DFT results

HSE06 ΔSCF on r2SCAN geometries gives a Zn atom (neighbours O at 2.03, 2.04, 2.07 and 2.22 Å; H at 1.71 Å; nearest metal Zn at 3.08 Å; 1.71 Å from the defect) at interstitial H (charge -1; as H on metal; nearest metals Zn at 1.7 Å, In at 1.9 Å, Zn at 2.6 Å, Zn at 3.4 Å and Ga at 3.4 Å) in amorphous InGaZnO4 (remark: not checked against measurements; a learned potential made the glass; usually not the lowest form at this charge; without the cell's charged background, about 0.2 eV higher per unit of positive charge) a core-level Zn 2p binding-energy shift (relative to its element's mean in the defect-free film) of 0.04 eV.